Simulation summary

gaseous GaF3(NH2Me) by PBE0-D3(BJ) → permanent electric dipole moment 6.72 D, E_HOMO -10.06 eV, computed E_LUMO − E_HOMO 8.98 eV, ZPE 195.7 kJ/mol, absolute entropy at 298 K (standard state) 386 J/(mol K), strongest infrared absorption peak, harmonic wavenumber 693 cm^-1
gas-phase reaction AlH2(CF3) → AlH(CF3) + H by a collision-limit estimate on PBE0-D3(BJ) (remark: not checked against measurements) → log10 of the upper limit to the high-pressure-limit rate constant (s⁻¹) at 200 °C -20.3, log10 of the upper limit to the high-pressure-limit rate constant (s⁻¹) at 300 °C -13.8, log10 of the upper limit to the high-pressure-limit rate constant (s⁻¹) at 400 °C -9.3
free-standing (100) slab of tetragonal (P42/nmc) HfO2 with 8 cation layers, indices for (a, b, c) = (3.6, 3.6, 5.2) Å, 1 NH3(ads) per 37 Å² on each side by r2SCAN on r2SCAN+rVV10 geometries (remark: not checked against measurements) → bulk energy difference ΔE, parent phase minus monoclinic (P21/c) phase 147.5 meV per cation
monoclinic ZrO2, La_Zr center, charge 0, spin 1/2, about C1 symmetry, nucleus: Zr with 7 O at 2.01 to 2.34 Å, 2.12 Å from the atom with the most spin by HSE06 hybrid DFT (remark: a lower, rearranged state exists; the isotropic part is numerically unsure by about 3 MHz; the isotropic part lacks core polarization) → A(⁹¹Zr) principal value (smallest in magnitude) 13.5 MHz, intermediate-magnitude principal value of the ⁹¹Zr hyperfine tensor 16.0 MHz, largest-magnitude principal value of the ⁹¹Zr hyperfine tensor 17.6 MHz
zinc-blende InP (F-43m), interstitial Li, in the lowest form on its migration path by HSE06 hybrid DFT (remark: the same calculation in r2SCAN missed its lab check) → trace of the relaxation volume tensor for q = +1, E_F at the VBM 8.0 Å^3, relaxation volume ΔV_rel of the +1 charge state, Fermi energy at the conduction band edge 22.2 Å^3
wurtzite GaN alloyed with Lu at 8.33% of the cation sites, (0001) epitaxial film, -2% biaxial strain, alloy modeled by one Ga44Lu4N48 SQS, polarization reversal of 48 formula units along the lowest path found without constraints by r2SCAN+rVV10 (remark: not checked against measurements) → energy barrier for polarization reversal 116.5 meV per formula unit
transition state of the gas-phase protolysis Pt(MeCp)(CH3)3 + HCl → Pt(MeCp)(CH3)2Cl + CH4, singlet pathway, elementary step 1 of 2 by ωB97X-D3(BJ) → magnitude of the imaginary vibrational frequency 590 cm^-1, length of the extra platinum-hydrogen bond connecting the two reaction partners 1.92 angstrom, MBO(Pt–H) for the additional bond between reactants 1 and 2 0.16, sum of Hirshfeld atomic charges Σq over the fragment from reactant 1 0.46 e
a-SiO2 (4.1 OH/nm²), reaction O-H* + Ru(chd)(CO)3 → O-Ru(CO)3(chd·H)* (Ru(chd)(CO)3 = tricarbonyl(1,3-cyclohexadiene)ruthenium) at a full inhibitor layer of trimethoxy(propyl)silane (bound by Si(nPr)(OMe)3 + H* → SiC5H13O2* + CH4O; 2.8 per nm²), A = 1.45 nm² per cell by r2SCAN+rVV10 (remark: not checked against measurements; from a constrained structure, not a true saddle; one patch of a glass that a learned potential made; the slab has a lower form) → transition-state energy relative to the separated reactants 5.14 eV, activation barrier relative to the adsorbed state 5.75 eV, shift of the transition-state energy by the inhibitor, inhibited less uninhibited surface, each at its best site 5.23 eV